ωB97M-V/SMD//B3LYP-D4 predicts that the first intermediate of Ga-O bond rupture in GaF<sub>2</sub>(H<sub>2</sub>O)-OGa(OH)<sub>2</sub>(H<sub>2</sub>O) (cluster representation of Ga<sub>2</sub>O<sub>3</sub>) by HF and H<sub>3</sub>O⁺ in water (3 further explicit waters, etchant at 1 mol/L, its parts already together, a path on which the metal first binds the new group; at this point: with the bond whole and a new group other than water on the metal) has a Ga-O Wiberg bond order (bond to the leaving group) of 0.42, an intrinsic atomic orbital charge on the central Ga of 1.38 e and an intrinsic atomic orbital charge on the leaving O of -0.81 e.